Calculated properties

Crystal & Space group & Theory & Result \\
\hline
tetragonal InAuSn & I4/mmm & hybrid DFT (HSE06) & ΔH$_{f}$ -0.03 eV per atom \\
tetragonal CdAl$_{2}$Te$_{4}$ & P-42m & DFT (PBEsol) & hole effective mass (harmonic mean over directions) 0.579 m_e; G$_{VRH}$ 16.50 GPa; Hill-averaged Young's modulus 42.49 GPa; elastic stiffness constant C$_{11}$ 50.45 GPa; elastic stiffness constant C$_{12}$ 34.83 GPa \\
Sr2P & I41/amd & r2SCAN+SOC & ΔH$_{f}$ -0.98 eV per atom \\
HfTiIr6 & Fm-3m & hybrid DFT (HSE06) & calculated bandgap 0.00 eV \\